Task: estimate the HSE06 result for 312 MAX phase Ti3C2Ge (-0.8% biaxial strain in the (0001) plane).
Answer: density of states within about 0.4 eV of the Fermi level 0.255 states/eV per atom